DFT results

PBEsol gives the (001) face of CoNiGeSi [P2_1] (9.2 Å thick layer) (remark: doubtful: it includes the strain energy of another functional's geometry) a surface energy per unit area of 1.33 J/m2.
PBEsol predicts that the (010) face of Ge2STe [Cm] (4.0 Å thick layer) has a surface energy per unit area of 0.27 J/m2.
r²SCAN gives the (10-10) face of YPtGa [P-62m] (6.3 Å thick layer) a surface energy per unit area of 1.57 J/m2.
PBEsol gives the (001) surface of HfTa2Ge6 [C222] (20.5 Å film) a surface energy per unit area of 2.16 J/m2.
PBE gives the (010) surface of TiSi [Cmmm] (8.4 Å film) a surface energy per unit area of 1.18 J/m2.
LDA (VWN) gives the (100) surface of PdAu3 [I4/mmm] (6.1 Å film) (remark: doubtful: it includes the strain energy of another functional's geometry) a surface energy per unit area of 1.63 J/m2.
PET-OMat-S (machine-learned potential) predicts that the (010) face of M'-YTaO4 (10.8 Å thick layer) has a surface energy per unit area of 0.59 J/m2.
EAM (force field) predicts that the (10-11) face of Ag4Al [R-3m] (7.5 Å thick layer) has a surface energy per unit area of 1.08 J/m2.